formula & space group & system & theory & remark & smallest-magnitude principal component of A(²⁷Al) [MHz] & aluminum-27 A-tensor principal value ranked second by magnitude [MHz] & ²⁷Al principal hyperfine constant A$_{ii}$ (largest in magnitude) [MHz] \\
\hline
theta-aluminium oxide & - & H at an interstitial site paired with a vacancy on the Al sublattice, charge -1, spin 1/2, on the Al site with 4 O at a mean 1.77 Å, about Cs symmetry, nucleus: Al with 4 O at 1.73 to 1.79 Å, 3.19 Å from the atom with the most spin & DFT-HSE06 & the isotropic part lacks core polarization & 0.76 & -1.01 & -1.04 \\
h-boron nitride & P6$_{3}$/mmc, #194 & C substituting for B paired with Al substituting for B, at the measured lattice, charge 0, spin 1/2, about C1 symmetry, nucleus: Al with 4 N at 1.75 to 2.09 Å, part of the defect, 2.72 Å from the atom with the most spin & DFT-HSE06 & the isotropic part lacks core polarization & 20.5 & 21.7 & 28.9 \\
2H-aluminium nitride & - & vacancy on the N sublattice paired with Li substituting for Al, charge 0, spin 1/2, about Cs symmetry, nucleus: Al with 3 N at 1.82 to 1.84 Å, 3.45 Å from the atom with the most spin & DFT-HSE06 & the isotropic part lacks core polarization & 0.82 & 0.92 & 24.4 \\